Formula	Symmetry	System	Method	Remark	Result
NbSiSe	P4/nmm, no. 129	-	PBEsol+DMFT	-	maximum long-time d-shell magnetic moment in the paramagnetic phase 0.094 μ_B; largest instantaneous d-electron local moment 1.704 μ_B; quasiparticle mass renormalization 1.093
TiNbV2N4	P4/mmm, no. 123	(110) in-plane biaxial strain of -2%	PBEsol+DMFT	-	maximum long-time d-shell magnetic moment in the paramagnetic phase 1.307 μ_B; largest instantaneous d-electron local moment 2.105 μ_B; quasiparticle mass renormalization 2.849
Ta2Ir5Rh	Amm2, no. 38	-	PBEsol+DMFT	-	maximum long-time d-shell magnetic moment in the paramagnetic phase 0.053 μ_B; largest instantaneous d-electron local moment 1.258 μ_B; quasiparticle mass renormalization 1.019
FeCu2	P21/m, no. 11	[100]–[010] shear strain: +4.5%	PBEsol+DMFT	not the ground state	maximum long-time d-shell magnetic moment in the paramagnetic phase 2.219 μ_B; largest instantaneous d-electron local moment 2.537 μ_B